We ran HSE06 on a substitutional Fe impurity at the Sn site (Fe$_{\mathrm{Sn}}$) in stannite Cu$_{2}$HgSnSe$_{4}$ (substitution level 1/4) (remark: doubtful: it includes the strain energy of another functional's geometry) and found that its substitution energy is 0.65 eV.
We ran optB88-vdW on a substitutional Te impurity at the S site (Te$_{\mathrm{S}}$) in 2H-TaS$_{2}$ (substitution level 1/16) (remark: doubtful: the cells may differ in a second way, such as a distortion that only some of them made, so their differences needn't come from the stated change) and found that its substitution energy is 1.66 eV.
When Rh substituting for Co (site 2 of 3) in La2Co3RuGe4 (C222) (1 in 9) is calculated with PBEsol, the substitution energy is -0.69 eV.
We ran PBEsol on Cu substituting for Rh (next to 4 Rh, 8 Ti and 2 V) in Ti6VRh5 (C2/m) (1 in 15) and found that its substitution energy is 1.43 eV.
We ran r2SCAN on I substituting for S in PdPt3S4 (P42/m) (1 in 16) and found that its substitution energy is 2.30 eV.
When Pd substituting for Ni in Ni3ZnSi2 (P6/mmm) (1 in 18) is calculated with PBEsol, the substitution energy is 0.22 eV.
We ran r2SCAN+D3(BJ) on a substitutional In impurity at the Zr site (In$_{\mathrm{Zr}}$) in ZrS$_{3}$ (P2$_{1}$/m) (substitution level 1/8) (remark: doubtful: it includes the strain energy of another functional's geometry) and found that its substitution energy is 5.32 eV.
When a substitutional Al impurity at the Sn site (Al$_{\mathrm{Sn}}$) in PbSnS$_{2}$ (R$\bar{3}$m) (substitution level 1/7) is calculated with PET-OMAD-S (machine-learned potential), the substitution energy is -0.68 eV.
We ran rVV10 on a substitutional Na impurity at the Hf site (Na$_{\mathrm{Hf}}$) in HfTe$_{5}$ (Cmcm) (substitution level 1/6) and found that its substitution energy is 2.15 eV.
We ran r2SCAN+D3(BJ) on Y substituting for Zr in HfZrTiPd4As4 (Pm) (1 in 4) (remark: doubtful: it includes the strain energy of another functional's geometry) and found that its substitution energy is -0.26 eV.
When a substitutional Y impurity at the Hf site (Y$_{\mathrm{Hf}}$) in Hf$_{2}$V$_{3}$Rh (R$\bar{3}$m) (substitution level 1/8) is calculated with PET-OMat-S (machine-learned potential), the substitution energy is 1.17 eV.
We ran MACE-MPA-0 (machine-learned potential) on a substitutional Hg impurity at the In site (Hg$_{\mathrm{In}}$) (site 2 of 3) in tetragonal In$_{2}$S$_{3}$ (substitution level 1/16) and found that its substitution energy is 1.33 eV.
When P substituting for N in Sc4SnBiN2 (P-6m2) (1 in 8) is calculated with SevenNet-l3i5 (machine-learned potential), the substitution energy is 1.25 eV.
We ran PBEsol on a substitutional F impurity at the O site (F$_{\mathrm{O}}$) (next to 2 Ir) in pyrochlore iridate Y$_{2}$Ir$_{2}$O$_{7}$ (substitution level 1/28) and found that its substitution energy is -0.16 eV.
We ran rVV10 on a substitutional P impurity at the Te site (P$_{\mathrm{Te}}$) (site 1 of 3) in TiPt$_{2}$Se$_{3}$Te$_{3}$ (P3m1) (substitution level 1/12) and found that its substitution energy is 0.47 eV.
When substitutional Cd (Cd$_{\mathrm{Fe}}$) in fcc Fe (Fm$\bar{3}$m) (substitution level 1/27) is calculated with HSE06 (remark: doubtful: it includes the strain energy of another functional's geometry), the substitution energy is 1.15 eV.
When N substituting for P in black P (Cmce) (1 in 24) is calculated with rev-vdW-DF2, the substitution energy is 0.71 eV.
We ran r2SCAN on a substitutional Se impurity at the Te site (Se$_{\mathrm{Te}}$) (site 1 of 4) in CuGa$_{5}$Te$_{8}$ (C2) (substitution level 1/24) and found that its substitution energy is -0.33 eV.
When a substitutional Sn impurity at the As site (Sn$_{\mathrm{As}}$) (5-fold site) in Ba$_{2}$Ag$_{4}$SbAs$_{3}$ (C222) (substitution level 1/9) is calculated with SevenNet-0 (machine-learned potential), the substitution energy is 0.19 eV.
We ran HSE06 on a substitutional Hg impurity at the Al site (Hg$_{\mathrm{Al}}$) in SrRhAl$_{4}$Si$_{2}$ (P4/mmm) (substitution level 1/16) and found that its substitution energy is 1.06 eV.
When a substitutional Ag impurity at the Au site (Ag$_{\mathrm{Au}}$) in Zr$_{2}$AuAl$_{2}$ (P4/mbm) (substitution level 1/8) is calculated with AM05 (remark: doubtful: it includes the strain energy of another functional's geometry), the substitution energy is 1.06 eV.
When a substitutional Sb impurity at the Si site (Sb$_{\mathrm{Si}}$) in YSiO (R$\bar{3}$m) (substitution level 1/14) is calculated with vdW-DF-cx (remark: doubtful: it includes the strain energy of another functional's geometry), the substitution energy is 1.12 eV.
We ran PET-OMat-S (machine-learned potential) on a substitutional Fe impurity at the Co site (Fe$_{\mathrm{Co}}$) in U$_{2}$Co$_{2}$Al (P4/mbm) (substitution level 1/12) and found that its substitution energy is 0.14 eV.
We ran r2SCAN+D3(BJ) on a substitutional Cl impurity at the C site (Cl$_{\mathrm{C}}$) (next to 3 Al and 3 Zr) in Al$_{4}$Zr$_{2}$C$_{5}$ (R$\bar{3}$m) (substitution level 1/20) and found that its substitution energy is -0.20 eV.
When a substitutional Ir impurity at the Co site (Ir$_{\mathrm{Co}}$) (next to 6 Sc and 3 Zn) in ScCoZn (P31m) (substitution level 1/9) is calculated with PBEsol, the substitution energy is -1.04 eV.
When a substitutional As impurity at the Ge site (As$_{\mathrm{Ge}}$) in Sr$_{3}$GeO (Imma) (substitution level 1/8) is calculated with HSE06 (remark: doubtful: it includes the strain energy of another functional's geometry), the substitution energy is -0.63 eV.
We ran PBEsol on a substitutional Mn impurity at the Zr site (Mn$_{\mathrm{Zr}}$) (site 1 of 2) in Zr$_{3}$NbC$_{4}$ (Cmmm) (substitution level 1/12) and found that its substitution energy is 4.16 eV.
We ran HSE06 on a substitutional F impurity at the B site (F$_{\mathrm{B}}$) in CrB-type NiB (substitution level 1/12) and found that its substitution energy is 1.26 eV.
We ran r2SCAN+SOC on a substitutional Li impurity at the Ga site (Li$_{\mathrm{Ga}}$) in Sc$_{2}$ZnGa (P4/mmm) (substitution level 1/8) (remark: doubtful: it includes the strain energy of another functional's geometry) and found that its substitution energy is 1.34 eV.
We ran HSE06 on a substitutional Sb impurity at the Ti site (Sb$_{\mathrm{Ti}}$) (site 1 of 2) in Cu$_{2}$Ti$_{3}$O$_{8}$ (C2/m) (substitution level 1/6) (remark: not the ground state; doubtful: it includes the strain energy of another functional's geometry) and found that its substitution energy is 6.39 eV.
When a substitutional Se impurity at the P site (Se$_{\mathrm{P}}$) (next to 4 In) in In$_{2}$AlN$_{2}$P (Pm) (substitution level 1/4) is calculated with LDA (remark: doubtful: it includes the strain energy of another functional's geometry), the substitution energy is -0.07 eV.
When Zr substituting for Hf in HfMn4In (F-43m) (1 in 4) is calculated with HSE06, the substitution energy is -0.35 eV.